sodium lithium titanium sulfide Na5Li3Ti2S8 [C2/c] by r2SCAN shifted to the HSE06 gap → refractive index n for 589 nm light polarised at 23° to the c axis 2.21, b-axis refractive index at 589 nm 2.23, refractive index n at 66° from [100] (λ = 589 nm) 2.27
Mo-Ni-Zn compound MoNi6Zn [P4/mmm] by r2SCAN (remark: metallic, and in good metals electrons carry most of the heat) → Pugh's ductility index (B/G) 2.10, compressional wave velocity 6.19 km/s, transverse acoustic velocity 3.34 km/s, Debye sound velocity v_D 3.73 km/s, Debye temperature T_D 496 K, minimum lattice contribution to the thermal conductivity 1.4 W/m·K
calcium uranium hafnium nitride Ca2UHfN4 [P2/m] by r2SCAN → resistivity × MFP, worst axis 45.8 ×10⁻¹⁶ Ω m², current spin polarization 13 %
SrPtAs [P-6m2] by r2SCAN → electric field gradient V_zz at Sr -2.59 ×10²¹ V/m², η of the EFG at Sr 0.00, magnitude of the Sr quadrupole coupling constant 19.1 MHz, highest-frequency Sr NQR line 3.18 MHz, electric field gradient V_zz at As -8.19 ×10²¹ V/m², η of the EFG at As 0.00
MnRbIBr2 [P2_1/m] by r2SCAN+U+rVV10 → mean atoms-in-molecules (AIM) basin volume for Rb 29.0 Å3, mean atoms-in-molecules (AIM) basin volume for Mn 14.6 Å3, mean atoms-in-molecules (AIM) basin volume for I 53.7 Å3, mean atoms-in-molecules (AIM) basin volume for Br 39.8 Å3
Ti-Cu-Sn compound Ti5CuSn3 [P6_3/mcm] by r2SCAN → 5p-projected electron count per Sn site in the occupied bands 3.2, barycentre of the filled part of the Sn 5p band referenced to the Fermi energy -2.92 eV
barium gold tin antimonide Ba2Au4SnSb3 [P-4m2] by r2SCAN+rVV10 → ω_p 3.38 eV, root-mean-square Fermi velocity 6.05 ×10⁵ m/s, ρ_0λ product 28.5 ×10⁻¹⁶ Ω m², minimum plasma frequency 2.49 eV, largest principal plasma frequency 3.74 eV, resistivity–mean free path product along the best axis 23.3 ×10⁻¹⁶ Ω m²
Sr2BeSi2O7 [P-421m] by r2SCAN → magnitude of the Be quadrupole coupling constant 0.308 MHz, highest-frequency Be NQR line 0.154 MHz, electric field gradient V_zz at Si 3.51 ×10²¹ V/m², η of the EFG at Si 0.48